Simulation summary

Within LAK, CsInBr2 in R-3m (biaxially strained by +0.75% in the (0001) plane) is found to have a calculated band gap of 2.95 eV.
CuNb2S5O in P1 (+1.5% [010] uniaxial strain) was studied in HSE12s, where its calculated band gap equals 0.00 eV.
Within DSH, TaNb2S6H3 in Cm is found to have a calculated band gap of 2.58 eV.
Within rMGGAC, ZrAuAg2 in Pmm2 is found to have a calculated band gap of 0.00 eV.
AlGaNb2O8 in Cm was studied in DFT-HSE06, where its calculated band gap equals 5.04 eV.
Rh3AuAl4 in P4/mmm was studied in WC, where its calculated band gap equals 0.00 eV.
Sr2Al3Ge in R-3m was studied in DFT-HSE06, where its calculated band gap equals 0.00 eV.
Ca2CN2BrI in Cm was studied in DD-r²SCANH, where its calculated band gap equals 6.19 eV.
Within DFT (LDA), Zn2Cd3Se2Te3 in Imm2 (at 2 GPa) is found to have a calculated band gap of 0.42 eV.
HfIr2Ga in I4/mmm was studied in HSE03+SOC, where its calculated band gap equals 0.00 eV.
Within DFT-HSE06, Nb3Au2 in I4/mmm (biaxially strained by +1.2% in the (001) plane) is found to have a calculated band gap of 0.00 eV.
HfTiN in Cmmm was studied in HSEsol, where its calculated band gap equals 0.00 eV.